Calculated properties

When SrLa2WO7 in P21/c, No. 14 is calculated with HSE, the calculated direct band gap is 4.57 eV, the calculated E_g^SOC is 4.45 eV and the calculated direct band gap with SOC is 4.51 eV.
When PuO(AsO4) in C2/c is calculated with HSE, the calculated direct band gap is 2.99 eV.
We ran r²SCAN+U on K2CuCl2F2 in Cmce and found that its calculated direct band gap is 2.73 eV.
We ran HSE on Rb2FeF5 in Pnma, No. 62 and found that its calculated direct band gap is 5.24 eV.
When C9H3BCl4F2N2 in P-1, No. 2 is calculated with HSE, the calculated direct band gap is 2.04 eV and the calculated E_g^SOC is 2.00 eV.
When AsF3 in Pna21 is calculated with HSE, the calculated direct band gap is 6.84 eV and the calculated E_g^SOC is 6.70 eV.
When Rb2PuI4Cl2 in P-1, No. 2 is calculated with HSE, the calculated direct band gap is 1.51 eV.
We ran HSE on LiYb4AuO8 in Cmmm, No. 65 and found that its calculated direct band gap is 3.84 eV.
When Sr2CoTcO6 in P-1, No. 2 is calculated with HSE, the calculated direct band gap is 1.48 eV.
When Cs2AgNpI6 in P-3m1, No. 164 is calculated with r²SCAN+U, the calculated direct band gap is 2.71 eV and the calculated E_g^SOC is 2.51 eV.
When KInP2S7 in C2, No. 5 is calculated with HSE, the calculated direct band gap is 3.21 eV and the calculated E_g^SOC is 3.16 eV.
When CsCdMnCl5 in C2/c is calculated with HSE, the calculated direct band gap is 4.45 eV.
When C8H12N2S2Zn2 in Cmc21 is calculated with HSE, the calculated direct band gap is 4.35 eV and the calculated E_g^SOC is 4.28 eV.
When Na3Ni2ScO6 in C2/m, No. 12 is calculated with HSE, the calculated direct band gap is 2.39 eV.
When Zn2InPN4 in Pmn21, No. 31 is calculated with HSE, the calculated direct band gap is 2.83 eV and the calculated E_g^SOC is 2.81 eV.
We ran HSE on K2NiTiS4 in C2/c, No. 15 and found that its calculated direct band gap is 2.48 eV.
When AgCN4H4 in P-1, No. 2 is calculated with HSE, the calculated direct band gap is 4.42 eV and the calculated E_g^SOC is 4.08 eV.
When MgScVS4 in Imma is calculated with r²SCAN, the calculated direct band gap is 0.49 eV.
We ran HSE on Zn3(AsO4)2 (zinc arsenate) in C2/c, No. 15 and found that its calculated direct band gap is 4.51 eV and its calculated E_g^SOC is 4.51 eV.
We ran r²SCAN on Tl2UZrO6 in Fm-3m, No. 225 and found that its calculated direct band gap is 0.93 eV and its calculated E_g^SOC is 0.80 eV.
When Mg2VO3 in P-3m1, No. 164 is calculated with HSE, the calculated direct band gap is 3.41 eV.
When KMgPuBr6 in P-31c, No. 163 is calculated with HSE, the calculated direct band gap is 3.46 eV.
When FrLiNd2O4 in Cmcm, No. 63 is calculated with HSE (remark: 4f levels left out), the calculated direct band gap is 4.55 eV, the calculated E_g^SOC is 4.48 eV and the calculated direct band gap with SOC is 4.54 eV.
When Ba4SnTeI2 in P2/m, No. 10 is calculated with HSE, the calculated direct band gap is 0.11 eV, the calculated E_g^SOC is 0.08 eV and the calculated direct band gap with SOC is 0.08 eV.